[DFT (PBEsol)] L12 Ni3Ge, (221) slab, NSP calculation: surface formation energy = 2.2 J/m^2
[r2SCAN meta-GGA] PdNi4Zr (F-43m), (311) slab: surface formation energy = 2.3 J/m^2
[r2SCAN+rVV10] PdRh2Nb4Te12 (C2/m), (40-3) surface: surface formation energy = 0.3 J/m^2
[r2SCAN meta-GGA] BiPd6Tm (P4/mmm), (001) slab: surface formation energy = 1.2 J/m^2
[r2SCAN+rVV10] Zn2Cd2TeSe3 (C2), (101) slab: surface formation energy = 0.5 J/m^2
[r2SCAN meta-GGA] SrRhPtSn2 (P4/nmm), (104) surface: surface formation energy = 1.0 J/m^2
[r2SCAN meta-GGA] InMoTi2 (Fm-3m), (111) slab: surface formation energy = 2.2 J/m^2
[r2SCAN+rVV10] CdI2-type GeTe2, (20-21) slab (remark: perhaps lowered by a distortion): surface formation energy = 0.2 J/m^2
[r2SCAN meta-GGA] Mg4Al6O12S (I-43m), (100) surface: surface formation energy = 1.8 J/m^2
[r2SCAN meta-GGA] ZnNdPO (R-3m), (0001) slab: surface formation energy = 0.5 J/m^2
[r2SCAN meta-GGA] HgMgSc2 (Fm-3m), (100) slab: surface formation energy = 1.2 J/m^2
[r2SCAN+rVV10] SrCu2Sb2 (P4/nmm), (100) surface: surface formation energy = 0.8 J/m^2
[DFT-LDA] Cr2ThSi2C (P4/mmm), (113) slab, NSP calculation: surface formation energy = 2.3 J/m^2
[r2SCAN meta-GGA] Y2CaGe4O12 (Cmme), (010) slab (remark: perhaps lowered by a distortion): surface formation energy = 1.2 J/m^2
[r2SCAN meta-GGA] Fe6ZrGe6 (P6/mmm), (10-11) slab: surface formation energy = 1.4 J/m^2
[r2SCAN meta-GGA] In2TeSe (P-6m2), (10-17) surface (remark: may be polar): surface formation energy = 0.4 J/m^2
[r2SCAN meta-GGA] ReNb3Zr2 (R-3m), (10-17) slab: surface formation energy = 2.6 J/m^2
[r2SCAN+rVV10] Cs6K3AlSb4 (P63/mmc), (10-11) surface: surface formation energy = 0.3 J/m^2
[r2SCAN meta-GGA] In4LaBa3 (P4/mmm), (110) slab: surface formation energy = 0.6 J/m^2
[r2SCAN+rVV10] Ni2LuGe2 (I4/mmm), (103) slab, NSP calculation: surface formation energy = 1.4 J/m^2
[r2SCAN meta-GGA] NaCN2H (Pbcm), (011) surface: surface formation energy = 0.3 J/m^2
[DFT (PBEsol)] OsLaGe3 (I4mm), (213) slab: surface formation energy = 1.4 J/m^2
[r2SCAN meta-GGA] Rh2LiGe (Fm-3m), (331) slab: surface formation energy = 1.9 J/m^2
[r2SCAN+rVV10] SnHg2SiP4 (I-4), (100) slab: surface formation energy = 0.8 J/m^2
[r2SCAN meta-GGA] MgCaGe (Pnma), (102) slab: surface formation energy = 0.9 J/m^2
[r2SCAN meta-GGA] tetragonal Mn2B (I4/mcm), (001) slab: surface formation energy = 2.8 J/m^2
[r2SCAN meta-GGA] Ho2TeS2 (P-3m1), (01-11) slab: surface formation energy = 0.5 J/m^2
[r2SCAN+D4] ScBr (R-3m), (0001) surface: surface formation energy = 0.1 J/m^2
[r2SCAN meta-GGA] NdPt3Ga2 (P6/mmm), (11-21) surface: surface formation energy = 1.3 J/m^2
[DFT (PBEsol)] InPt2Dy (P63/mmc), (11-20) slab: surface formation energy = 1.4 J/m^2
[r2SCAN meta-GGA] La2Pd5Ge2 (P4/mmm), (112) surface: surface formation energy = 1.1 J/m^2
[r2SCAN meta-GGA] InV5C2 (Immm), (011) slab: surface formation energy = 2.1 J/m^2